{"compound": "GaGe2Bi", "space_group": "I-42d, tetragonal", "system": "substitutional Sb on the Ge site, 1 in every 16 substituted", "method": "r²SCAN", "near-Fermi-level density of states (DOS, window half-width ≈ 0.4 eV) [states/eV per atom]": 0.189}
{"compound": "LaAgInGa", "space_group": "F-43m", "system": "(110) surface, 5.0 Å film", "method": "WC", "EA [eV]": 3.08}
{"compound": "SrCaCr2O8", "space_group": "I-4m2", "system": "neutral F interstitial, 36-atom cell", "method": "optPBE-vdW", "remark": "doubtful", "computed widest band gap in the vicinity of the Fermi level [eV]": 1.445}
{"compound": "rock-salt ScSe", "space_group": "Fm-3m", "system": "(110) surface, 9.5 Å film", "method": "HSE06", "computed band gap E_g [eV]": 0.00}
{"compound": "Ag4Cl3Br", "space_group": "I-42m, tetragonal", "system": "substitutional Te on the Cl site (site 2 of 2), 1 in every 12 substituted", "method": "BLYP+D3(BJ)", "remark": "doubtful: it includes the strain energy of another functional's geometry", "ΔE_sub [eV]": 2.14}
{"compound": "Cd4HgS3Te2", "space_group": "Cm, monoclinic", "system": "(010) surface, slab thickness = 4.3 Å", "method": "HISS", "EA [eV]": 3.33}
{"compound": "TiWNi2Si2", "space_group": "P21/m, monoclinic", "method": "HSE06", "near-Fermi-level density of states (DOS, window half-width ≈ 0.4 eV) [states/eV per atom]": 0.389}
{"compound": "MgScCrS4", "space_group": "Imma, orthorhombic", "system": "neutral Cr-on-Mg antisite defect, 28-atom cell, chemical potentials of the pure elements", "method": "optB88-vdW", "remark": "doubtful: it includes the strain energy of another functional's geometry", "defect formation energy [eV]": 2.43}
{"compound": "Nd2Bi3SbO8I2", "space_group": "I4mm", "method": "PBEsol", "heat of formation [eV per atom]": -2.00}
{"compound": "chalcopyrite ZnGeAs2", "space_group": "I-42d", "system": "Bi substituting for As, 1 in 16", "method": "HSE06", "computed widest band gap in the vicinity of the Fermi level [eV]": 0.830, "computed HOMO-LUMO gap [eV]": 0.830, "experiment": "undoped ZnGeAs2 (chalcopyrite, I-42d): band gap = 1.15 eV (at Γ)"}
{"compound": "MnSe", "space_group": "Pmm2, orthorhombic", "system": "substitutional Cr on the Mn site (7-fold site), 1 in every 12 substituted", "method": "PBEsol", "ΔE_sub [eV]": 0.23}
{"compound": "TlMnSbI6", "space_group": "P312", "system": "(11-20) surface, 3.8 Å film", "method": "r²SCAN+rVV10", "remark": "doubtful: it includes the strain energy of another functional's geometry", "surface energy γ [J m⁻²]": 0.20}
{"compound": "ScVAu4", "space_group": "P4/mmm, tetragonal", "system": "(101) surface, slab thickness = 12.8 Å", "method": "r²SCAN", "⟨d_NN⟩ [Å]": 2.780, "film thickness t from the outermost nuclear positions [Å]": 11.79, "minimum interatomic distance [Å]": 2.705}
{"compound": "Ta2CSeTe", "space_group": "P3m1, trigonal", "method": "rev-vdW-DF2", "near-Fermi-level density of states (DOS, window half-width ≈ 0.4 eV) [states/eV per atom]": 0.231}
{"compound": "Cd2SnSiAs4", "space_group": "I-4, tetragonal", "system": "(100) surface, slab thickness = 9.0 Å", "method": "HSE06", "computed band gap E_g [eV]": 1.13}
{"compound": "Ni3Sn-type Ti3In", "system": "substitutional Hf on the Ti site, 1 in every 18 substituted", "method": "r²SCAN+SOC", "near-Fermi-level density of states (DOS, window half-width ≈ 0.4 eV) [states/eV per atom]": 1.110}